DFT results

CdHg<sub>2</sub>S<sub>3</sub>(010) (space group Imm2), 12.4 Å thick layer; r2SCAN meta-GGA; surface formation energy: 0.25 J m⁻²
Y4ScAg5 (space group P4/mmm), (110) surface, 9.9 Å film; HSE06 hybrid DFT (remark: doubtful: it includes the strain energy of another functional's geometry); surface formation energy: 1.08 J m⁻²
LuSeO<sub>3</sub>F(010) (space group P2<sub>1</sub>/m), 3.4 Å thick layer; DFT (PBEsol); surface formation energy: 0.56 J m⁻²
CsAgBr2 (space group P4/nmm), (100) surface, 10.4 Å film; HSE06 hybrid DFT; surface formation energy: 0.13 J m⁻²
vanadium dioxide (VO<sub>2</sub>) (space group P-1), (100) face, 9.2 Å thick layer; MACE-MPA-0 (machine-learned potential); surface formation energy: 0.46 J m⁻²
Pt<sub>2</sub>Ni<sub>5</sub>Ga<sub>2</sub>(100) (space group C2/m), 10.5 Å thick layer; r2SCAN meta-GGA; surface formation energy: 2.18 J m⁻²
BaMg<sub>3</sub>(0001) (space group P6<sub>3</sub>/mmc), 8.0 Å thick layer; DFT-LDA (remark: doubtful: it includes the strain energy of another functional's geometry); surface formation energy: 0.54 J m⁻²
RbAuC<sub>2</sub>(110) (space group P4/mmm), 6.3 Å thick layer; mBEEF (remark: doubtful: it includes the strain energy of another functional's geometry); surface formation energy: 0.16 J m⁻²
Cr3C (space group Pnma), (001) surface, 4.5 Å film; r2SCAN meta-GGA; surface formation energy: 2.98 J m⁻²
PdNiP(100) (space group P4/nmm), 14.3 Å thick layer; MACE-MPA-0 (machine-learned potential); surface formation energy: 0.91 J m⁻²
PdAg(11-20) (space group P-6m2), 5.6 Å thick layer; BLYP (remark: doubtful: it includes the strain energy of another functional's geometry); surface formation energy: 0.75 J m⁻²
Ti<sub>6</sub>ZnAs<sub>2</sub>(10-10) (space group P-62m), 17.8 Å thick layer; SCAN+rVV10 (remark: doubtful: it includes the strain energy of another functional's geometry); surface formation energy: 2.23 J m⁻²
Sc4ZrN4 (space group I4/m), (101) surface, 11.4 Å film; DFT (PBEsol); surface formation energy: 2.04 J m⁻²
double perovskite Sr<sub>2</sub>CuOsO<sub>6</sub>(100), 8.0 Å thick layer; DFT (PBEsol) (remark: doubtful: the cell isn't fully relaxed); surface formation energy: 0.86 J m⁻²
Hf<sub>2</sub>Ga<sub>5</sub>(100) (space group P4/mbm), 9.3 Å thick layer; DFT (PBEsol); surface formation energy: 1.62 J m⁻²
Rh<sub>4</sub>NiZn(010) (space group C2/m), 15.7 Å thick layer; vdW-DF3-opt2; surface formation energy: 2.79 J m⁻²
CuMnBiSe<sub>3</sub>(010) (space group P2<sub>1</sub>/m), 7.9 Å thick layer; DFT (PBEsol) (remark: not the ground state); surface formation energy: 0.31 J m⁻²
NaAcPb2S4 (100) surface (space group I4/mmm), film thickness 8.9 Å; PET-OMat-S (machine-learned potential); surface formation energy: 0.31 J m⁻²
ZrTiGe<sub>2</sub>O<sub>8</sub>(010) (space group Cmm2), 9.8 Å thick layer; DFT-LDA (remark: doubtful: it includes the strain energy of another functional's geometry); surface formation energy: 1.10 J m⁻²
Nb<sub>5</sub>V(110) (space group C2/m), 12.2 Å thick layer; r2SCAN meta-GGA; surface formation energy: 2.47 J m⁻²
MnRh<sub>5</sub>In<sub>4</sub>(110) (space group P4/mmm), 6.7 Å thick layer; optB88-vdW (remark: doubtful: it includes the strain energy of another functional's geometry); surface formation energy: 1.35 J m⁻²
VIr<sub>2</sub>Zn(110) (space group P4/mmm), 5.9 Å thick layer; r2SCAN+SOC; surface formation energy: 2.68 J m⁻²
RbCl2 (space group I4/mmm), (100) surface, 9.0 Å film; r2SCAN+SOC (remark: doubtful: it includes the strain energy of another functional's geometry); surface formation energy: 0.25 J m⁻²
MoCoNi<sub>2</sub>(100) (space group I4/mmm), 7.0 Å thick layer; r2SCAN meta-GGA; surface formation energy: 2.95 J m⁻²
CrPd4 (space group I4/m), (001) surface, 7.7 Å film; r2SCAN meta-GGA (remark: not the ground state); surface formation energy: 1.71 J m⁻²
YGaSe<sub>2</sub>(11-20) (space group R-3m), 6.0 Å thick layer; r2SCAN meta-GGA; surface formation energy: 0.78 J m⁻²
CoCuO<sub>3</sub>(11-20) (space group R-3), 9.7 Å thick layer; r2SCAN meta-GGA (remark: doubtful); surface formation energy: 1.01 J m⁻²
In<sub>3</sub>AsS<sub>3</sub>(010) (space group Cm), 6.1 Å thick layer; HSE03 (remark: doubtful: it includes the strain energy of another functional's geometry); surface formation energy: 0.42 J m⁻²
Hf<sub>3</sub>Rh<sub>2</sub>CuGaAl<sub>2</sub>(010) (space group Amm2), 12.4 Å thick layer; r2SCAN meta-GGA; surface formation energy: 2.32 J m⁻²
Pt<sub>7</sub>Ag<sub>6</sub>(10-11) (space group R-3m), 4.5 Å thick layer; HISS (remark: doubtful: it includes the strain energy of another functional's geometry); surface formation energy: 1.45 J m⁻²
Li2CuSn2 (space group I41/amd), (101) surface, 8.6 Å film; r2SCAN meta-GGA; surface formation energy: 0.75 J m⁻²
CaMnNiP2 (100) surface (space group I-4m2), film thickness 7.5 Å; DFT-LDA; surface formation energy: 1.88 J m⁻²